Formula, Space group, Case, Functional, Formation energy [eV/atom]
Al₂As₂O₇, Cm, spin polarization neglected, r2SCAN meta-GGA, -2.03